First-principles data

Task: estimate the r²SCAN with HSE06 band edges result for the O self-interstitial in Ba2Al2O5 in Imma (remark: further charges may be stable; The perfect crystal gains by a distortion that a defect or a carrier set off in another calculation, so it is probably unstable at 0 K, and these numbers are for the undistorted form).
Answer: 0–0 transition energy for electron capture starting from charge state -1 2.62 eV, Franck–Condon shift for electron capture at charge -1 1.53 eV, mean energy of the phonons coupled to electron capture by a center of charge -1 55 meV, Huang–Rhys factor S (lower bound, electron capture, q = -1) 27.7, classical energy barrier to non-radiative electron capture by the defect in charge state -1 0.19 eV and Eem (radiative e⁻ capture, initial charge -1) 1.09 eV

Q: What does r2SCAN meta-GGA give for a neutral O vacancy defect in orthorhombic barium germanate (4a site (0.24, 0.62, 0.68), O-rich conditions)?
A: The formation energy is 3.54 eV.